* monoclinic ZrO2 (P21/c), Ca on Zr's site next to Cl on O's site, charge 0, spin 1/2, on the O site with 3 Zr at a mean 2.09 Å, about C1 symmetry, nucleus: Cl with 3 O at 2.43 to 2.68 Å, 3 Zr at 2.48 to 2.87 Å and 1 Ca at 2.59 Å, part of the defect, 2.43 Å from the atom with the most spin: HSE (remark: this charge is never the stable one) ³⁵Cl quadrupole coupling constant 14.6 MHz, asymmetry parameter η 0.62, Voronoi atomic spin population ρ 0.131 electrons, s-orbital spin population in the atom's PAW sphere 0.008 electrons, p-orbital spin population in the atom's PAW sphere 0.108 electrons, N<sub>d</sub>↑ − N<sub>d</sub>↓ in the atom's PAW sphere 0.002 electrons